DFT results

When Si2Se3S (space group C2) is calculated with GGA-PBE, the formation enthalpy is -0.47 eV atom⁻¹. When the V_O⁰ defect (next to 2 Sn) in Ba2TiSnO6 (space group Amm2) (supercell size: 30 atoms) is calculated with GGA-PBEsol, the mean outward displacement of first-shell atoms from the defect site is -0.094 angstrom and the greatest distance moved by any host atom is 0.191 angstrom. When LaSc7 (space group P-6m2) is calculated with vdW-DF-C09 (remark: doubtful: it includes the strain energy of another functional's geometry), the ΔH_mix from the P63/mmc end members Sc and La is 33.69 meV atom⁻¹. We ran MACE-MPA-0+D3(BJ) (machine-learned potential) on CdZnCl4 (space group C2/m) (remark: without LO-TO splitting) and found that its highest optical phonon frequency at Γ is 244 cm⁻¹. We ran PBE+D3(BJ) on a freestanding sheet of Sn2S3Se (space group Cm) (layer count 1) and found that its calculated min. direct gap is 1.135 eV. When GeSiO4 (space group Cmmm) is calculated with HSE, the calculated min. direct gap is 4.571 eV. We ran r²SCAN on the As_i⁰ defect in Al3Ga3As4Bi2 (space group Cm) (supercell size: 48 atoms) and found that its greatest distance moved by any host atom is 2.059 angstrom. When a neutral Cu-on-In antisite in Cu2InGaO4 (space group P-6m2) (48-atom cell, from the pure elements) is calculated with MACE-MPA-0 (machine-learned potential), the E_f is 2.36 eV. We ran GGA-PBE on RhCo4Ni2 (space group R3m) and found that its lattice constant a is 2.548 angstrom, its c lattice constant is 43.14 angstrom, its ρ_calc is 9.365 g cm⁻³, its average nearest-neighbour interatomic distance is 2.489 angstrom and its minimum interatomic distance is 2.476 angstrom. When TaIrCo2 (space group P4/mmm) is calculated with GGA-PBEsol, the electronic density of states near the Fermi level (within about 0.4 eV) is 0.835 states/eV per atom. When a MoIr3(111) slab (space group Pm-3m) (slab thickness = 6.7 Å) is calculated with LDA (VWN), the calculated band gap Eg is 0.00 eV. We ran GGA-PBE on a MgZn2S2Se(100) slab (space group I-4m2) (slab thickness = 6.0 Å) and found that its E_vac − E_VBM is 5.76 eV. We ran GGA-PBEsol on HgZnSeSO8 (space group Pm) (remark: doubtful: the cell and its end members may not have kept one structure) and found that its ΔH_mix relative to HgZnSe2O8 (Pm) and HgZnS2O8 (Pm) is -6.232 meV atom⁻¹. We ran GGA-PBE on TiTaW2 (space group Cmm2) and found that its bulk elastic modulus is 212 GPa. We ran WC on As substituting for S (site 1 of 3) in Cd4ZnS3Se2 (space group Cm) (1 in 9) (remark: doubtful: the moment doesn't fit the electron count, so bands are partly filled on this k-mesh) and found that its net μ_spin per cell is 0.541 Bohr magnetons and its largest atomic spin magnetic moment is 0.082 Bohr magnetons. When a PtNi3Al4(100) slab (space group Cmmm) (slab thickness = 14.6 Å) is calculated with PET-OMat-S (machine-learned potential), the E_surf is 2.02 J/m^2.